DFT results

Task: estimate the r2SCAN meta-GGA result for Cs3In2Br7 (I4/mmm, tetragonal).
Answer: shear modulus 7 GPa and Young's modulus 18 GPa

Q: What does r²SCAN+rVV10 give for Bi3SeS3 (P2_1/m, monoclinic)?
A: The shear modulus is 15 GPa and the Young's modulus is 40 GPa.

Q: What does r²SCAN+rVV10 give for Sr5Cu2O8 (I4/mmm)?
A: The shear modulus is 51 GPa and the Young's modulus is 133 GPa.

Task: estimate the r²SCAN+rVV10 result for SrZnF4 (I4_1/a, tetragonal).
Answer: shear modulus 17 GPa and Young's modulus 47 GPa

Task: estimate the r²SCAN+rVV10 result for Ag2BeSnTe4 (I-42m, tetragonal).
Answer: shear modulus 16 GPa and Young's modulus 43 GPa

Task: estimate the r2SCAN meta-GGA result for SrLaCuS3 (Pnma, orthorhombic).
Answer: shear modulus 38 GPa and Young's modulus 95 GPa

Q: What does r2SCAN meta-GGA give for Ti15OsS32 (Cm, monoclinic)?
A: The shear modulus is 31 GPa and the Young's modulus is 78 GPa.

Q: What does r²SCAN+rVV10 give for La3SnO6 (R-3, rhombohedral)?
A: The shear modulus is 38 GPa and the Young's modulus is 102 GPa.

Q: What does r2SCAN meta-GGA give for Zn3P2S8 (P-4n2, tetragonal)?
A: The shear modulus is 22 GPa and the Young's modulus is 57 GPa.

Task: estimate the r²SCAN+rVV10 result for Mg3P2 (Ia-3).
Answer: shear modulus 35 GPa and Young's modulus 89 GPa

Q: What does r²SCAN+rVV10 give for Zr5O2 (C2/c)?
A: The shear modulus is 81 GPa and the Young's modulus is 206 GPa.

Q: What does r2SCAN meta-GGA give for Y2ZnGa3 (P3m1, trigonal)?
A: The shear modulus is 51 GPa and the Young's modulus is 125 GPa.

Q: What does r2SCAN meta-GGA give for β-Ta2N?
A: The shear modulus is 163 GPa and the Young's modulus is 414 GPa.
As measured, Ta2N (P63/mmc) has a Young's modulus of 350 GPa (as-sputtered, less dense than annealed film, on sapphire, nanoindentation).

Task: estimate the r²SCAN+rVV10 result for AgAlTeS (Cc).
Answer: shear modulus 18 GPa and Young's modulus 49 GPa

Task: estimate the r²SCAN+rVV10 result for MgCdTeS (P3m1).
Answer: shear modulus 16 GPa and Young's modulus 42 GPa

Task: estimate the r2SCAN meta-GGA result for KSr2ScSi2O8 (P-3m1).
Answer: shear modulus 60 GPa and Young's modulus 150 GPa